Calculations on a neutral Sn atom on Ga's site in 2×2-reconstructed GaN(0001) surface with N adatoms and H coverage (cell cross-section 1.05 nm² parallel to the surface) with rev-vdW-DF2//r2SCAN+rVV10 (remark: r2SCAN+rVV10 missed its lab check; the dopant has lost some of that site's bonds; the polar slab has an unscreened field) yield a segregation energy from the fifth atomic layer to the third atomic layer (negative if favourable) of -0.79 eV.